DFT results

Within HISS + transition-state theory with r2SCAN prefactors, interstitial H in amorphous InGaZnO4 of low density (5.24 g/cm³) (168-atom sample no. 2) (remark: a learned potential made the glass; the activation energy is too high, to judge by measurements) is found to have a log10 defect diffusivity (cm²/s), 400 °C, E$_{F}$ at conduction band minimum, trapping at q = -1 of -10.2.
interstitial hydrogen in amorphous gallium zinc oxide (Ga:Zn = 1:1) (independent structural model 4 with 162 atoms) was studied in HISS + transition-state theory with r2SCAN prefactors (remark: a learned potential made the glass; the activation energy is too high, to judge by measurements), where its log D (base 10, D in cm²/s) for the +1 charge state at 100 °C equals -19.3, its log D (base 10, D in cm²/s) for the +1 charge state at 200 °C equals -15.6, its log D (base 10, D in cm²/s) for the +1 charge state at 300 °C equals -13.1 and its log D (base 10, D in cm²/s) for the +1 charge state at 400 °C equals -11.4.
interstitial hydrogen in amorphous indium tin oxide (In:Sn = 9:1) (independent structural model 1 with 153 atoms) was studied in r2SCAN + transition-state theory (remark: a learned potential made the glass; the activation energy is too high, to judge by measurements on In-Ga-Zn oxides), where its log D (base 10, D in cm²/s) for the +1 charge state at 100 °C equals -17.8, its log D (base 10, D in cm²/s) for the +1 charge state at 200 °C equals -14.5, its log D (base 10, D in cm²/s) for the +1 charge state at 300 °C equals -12.4 and its log D (base 10, D in cm²/s) for the +1 charge state at 400 °C equals -10.8.
vacant O site in amorphous In–Ga oxide (In:Ga = 1:5) (independent structural model 3 with 180 atoms) was studied in HISS + transition-state theory with r2SCAN prefactors (remark: a learned potential made the glass; not checked against measurements; corrected for the glass's own relaxation), where its log10 defect diffusivity (cm²/s), 100 °C, E$_{F}$ at conduction band minimum, trapping at q = 0 equals -31.4, its log10 defect diffusivity (cm²/s), 200 °C, E$_{F}$ at conduction band minimum, trapping at q = 0 equals -24.9, its log10 defect diffusivity (cm²/s), 300 °C, E$_{F}$ at conduction band minimum, trapping at q = 0 equals -20.7 and its log10 defect diffusivity (cm²/s), 400 °C, E$_{F}$ at conduction band minimum, trapping at q = 0 equals -17.7.